[r2SCAN+rVV10] LaScTe2 (lanthanum scandium telluride) (R3m): mean Bader charge (La) = 1.24 e, mean Bader charge (Sc) = 1.56 e, mean Bader charge (Te) = -1.40 e
[r²SCAN] AgInGa6 (Pmm2): mean Bader charge (Ag) = -0.18 e, mean Bader charge (In) = 0.20 e, mean Bader charge (Ga) = 0.00 e
[r²SCAN] Sc-Ru-Rh-Al compound ScRuRhAl (F-43m): mean Bader charge (Sc) = 1.55 e, mean Bader charge (Ru) = -1.60 e, mean Bader charge (Rh) = -1.63 e, mean Bader charge (Al) = 1.68 e
[r2SCAN+U+rVV10] Rb2NiBr2Cl4 (I4/mmm): mean Bader charge (Rb) = 0.86 e, mean Bader charge (Ni) = 1.04 e, mean Bader charge (Br) = -0.37 e, mean Bader charge (Cl) = -0.51 e
[r2SCAN+rVV10] RbTl2Sn2Cl7 (rubidium thallium tin chloride) (Imm2): mean Bader charge (Rb) = 0.90 e, mean Bader charge (Tl) = 0.72 e, mean Bader charge (Sn) = 1.30 e, mean Bader charge (Cl) = -0.71 e
[r2SCAN+rVV10] BaTiSe2S (P4/mmm): mean Bader charge (Ba) = 1.51 e, mean Bader charge (Ti) = 1.78 e, mean Bader charge (Se) = -1.09 e, mean Bader charge (S) = -1.11 e
[r²SCAN] CrMn2C (chromium manganese carbide) (P2_1/m): mean Bader charge (Cr) = 0.68 e, mean Bader charge (Mn) = 0.42 e, mean Bader charge (C) = -1.52 e
[r2SCAN+rVV10] Ba12Ga3O4 (Im-3): mean Bader charge (Ba) = 1.02 e, mean Bader charge (Ga) = -2.08 e, mean Bader charge (O) = -1.49 e
[r2SCAN+rVV10] Ba2SrBi2 (P4/mbm): mean Bader charge (Ba) = 1.19 e, mean Bader charge (Sr) = 1.28 e, mean Bader charge (Bi) = -1.83 e
[r2SCAN+rVV10] C11H11N3O (P2_1): mean Bader charge (C) = 0.20 e, mean Bader charge (H) = 0.17 e, mean Bader charge (O) = -1.27 e, mean Bader charge (N) = -0.94 e
[r²SCAN] Rh3Pd2Pt4 (C2/m): mean Bader charge (Rh) = 0.21 e, mean Bader charge (Pd) = 0.04 e, mean Bader charge (Pt) = -0.18 e
[r²SCAN] Hf5BN4 (I4/m): mean Bader charge (Hf) = 2.01 e, mean Bader charge (B) = -2.18 e, mean Bader charge (N) = -1.96 e
[r2SCAN+rVV10] RbMgZnBr5 (rubidium magnesium zinc bromide) (C2/c): mean Bader charge (Rb) = 0.85 e, mean Bader charge (Mg) = 1.72 e, mean Bader charge (Zn) = 1.04 e, mean Bader charge (Br) = -0.72 e
[r²SCAN] Th2N2Se (P-3m1): mean Bader charge (Th) = 2.40 e, mean Bader charge (N) = -1.76 e, mean Bader charge (Se) = -1.29 e
[r²SCAN] Cu2ZnO4 (copper zinc oxide) (R3m): mean Bader charge (Cu) = 1.39 e, mean Bader charge (Zn) = 1.40 e, mean Bader charge (O) = -1.05 e
[r²SCAN] MgIr3Al2 (P4/mmm): mean Bader charge (Mg) = 1.62 e, mean Bader charge (Ir) = -2.06 e, mean Bader charge (Al) = 2.27 e
[r²SCAN] Mg-Zr-In compound MgZrIn2 (Cmmm): mean Bader charge (Mg) = 1.44 e, mean Bader charge (Zr) = 0.80 e, mean Bader charge (In) = -1.12 e
[r²SCAN] V2Rh5Ge (Pbam): mean Bader charge (V) = 1.27 e, mean Bader charge (Rh) = -0.57 e, mean Bader charge (Ge) = 0.34 e
[r²SCAN] La-Sc-In compound La6ScIn5 (P2/m): mean Bader charge (La) = 0.99 e, mean Bader charge (Sc) = 0.64 e, mean Bader charge (In) = -1.31 e
[r²SCAN] Sr3Rh2Sn4 (C2/m): mean Bader charge (Sr) = 1.35 e, mean Bader charge (Rh) = -0.98 e, mean Bader charge (Sn) = -0.53 e
[r²SCAN] Ag-Zn-In compound Ag5Zn4In (P4/mmm): mean Bader charge (Ag) = -0.30 e, mean Bader charge (Zn) = 0.31 e, mean Bader charge (In) = 0.25 e
[r²SCAN] Ca-Au-Al-Sn compound CaAu3AlSn (C2/c): mean Bader charge (Ca) = 1.45 e, mean Bader charge (Au) = -1.28 e, mean Bader charge (Al) = 1.93 e, mean Bader charge (Sn) = 0.45 e
[r²SCAN] TiNb4Mo (P-3m1): mean Bader charge (Ti) = 1.01 e, mean Bader charge (Nb) = -0.03 e, mean Bader charge (Mo) = -0.91 e
[r2SCAN+rVV10] CeBr4 (cerium bromide) (P2/c): mean Bader charge (Ce) = 2.03 e, mean Bader charge (Br) = -0.51 e